Computed values

## In2Ga5AlAs8 in P3m1
r²SCAN results
remark: without LO-TO splitting
maximum zone-center phonon frequency (no LO-TO splitting): 371 1/cm

## ZnInMgSr in #160
BEEF-vdW results
near-Fermi-level density of states (DOS, window half-width ≈ 0.2 eV): 0.601 states/eV per atom
mean Fermi speed: 5.199 10⁵ m/s

## ScNiSn in P63mc
PET-OMat-S (machine-learned potential) results
lowest optical phonon frequency at Γ (imaginary shown as negative): 100.3 1/cm

## YSrB2O6 in #148
BLYP results
remark: doubtful: the average over energy may be far from the value at the Fermi level itself, and can even change the other way
near-Fermi-level density of states (DOS, window half-width ≈ 0.2 eV): 0.838 states/eV per atom

## Zn2Cu2MgSr in #164, with the lattice vectors of SrMgAu2Zn2
r²SCAN results
mean nearest-neighbor separation: 2.742 angstrom
average distance from the Cu site to its 7 nearest neighbors: 2.703 angstrom

## Sc2CrN3 in I4/mmm
HSE06 results
remark: not the ground state
lowest optical phonon frequency at Γ (imaginary shown as negative): 161.4 1/cm

## Pb3Sn2Si3 in #35, (001) in-plane biaxial strain of +1%, no out-of-plane cell relaxation
PET-MAD-S 1.6 (machine-learned potential) results
lowest optical phonon frequency at Γ (imaginary shown as negative): 26.20 1/cm

## YAgAu2 in P4/mmm
GGA-PBEsol results
near-Fermi-level density of states (DOS, window half-width ≈ 0.2 eV): 0.610 states/eV per atom
mean Fermi speed: 5.721 10⁵ m/s
arithmetic mean of the Voigt and Reuss shear moduli: 22.44 GPa
VRH Young's modulus: 62.92 GPa
elastic constant C11: 133.8 GPa
elastic constant C12: 87.32 GPa

## AlHf2N in #194, with the lattice vectors of Ti2AlN
GGA-PBEsol results
ρ_ph(300 K) in the ab plane: 13.02 micro-ohm cm
phonon-limited resistivity along the c axis at 300 K: 16.10 micro-ohm cm
EPC constant λ: 0.270
mean free path l_e of conduction electrons at 300 K: 10.69 nm

## SrIn2F4 in #139
vdW-DF2 results
elastic constant C13: 9.28 GPa
elastic constant C33: 15.55 GPa
elastic constant C44: 12.16 GPa
Poisson's ratio ν_H in the Hill approximation: 0.216

## In2Al3ZnCa3 in #189
SevenNet-0 (machine-learned potential) results
remark: without LO-TO splitting
maximum zone-center phonon frequency (no LO-TO splitting): 247 1/cm

## calcium pyrotantalate in #2
GGA-PBEsol results
ΔE_f: -3.02 eV/atom